RuPd3Pt2Si3 in Amm2 was studied in GGA-PBEsol, where its formation energy equals -0.7 eV/atom.

Within GGA-PBEsol, Pb5Bi2O2 in P4/mmm is found to have a formation energy of -0.4 eV/atom.